| formula | symmetry | system | measured | method | remark | result |
|---|---|---|---|---|---|---|
| TaTiRu6 | P4/mmm, no. 123 | - | - | hybrid DFT (HSE06) | - | calculated bandgap 0.0 eV |
| NaNO2 | Imm2 | - | formation enthalpy = -359 kJ/mol (rhombic, 298 K) | RPA@r2SCAN | - | heat of formation -0.9 eV atom⁻¹ |
| CdSiF6 | R-3, no. 148 | - | - | hybrid DFT (HSE06) | - | lattice parameter c 13.58 Å; crystallographic density Dx 3.940 g/cm^3; mean distance to the closest neighbouring atom 1.760 Å; minimum first-shell coordination distance d_min of F 1.691 Å; maximum first-shell bond length around fluorine 1.691 Å |
| In3PAsSb | P3m1, no. 156 | - | - | DFT (PBEsol) | without LO-TO splitting | maximum zone-center phonon frequency (no LO-TO splitting) 299 cm^-1 |
| WAl | P-6m2, no. 187 | lattice parameters set to TiAl values | - | SG4 | - | calculated bandgap 0.0 eV |
| FeB-type hafnium monosilicide | Pnma, no. 62 | +1% equibiaxial strain in (100) | - | DFT (r2SCAN) | without LO-TO splitting | maximum zone-center phonon frequency (no LO-TO splitting) 397 cm^-1 |
| V2AgGa | P4/mmm, no. 123 | - | - | MACE-MPA-0 (machine-learned potential) | - | heat of formation 0.1 eV atom⁻¹ |
| VWCN | P3m1, no. 156 | - | - | DFT (r2SCAN) | - | calculated bandgap 0.0 eV |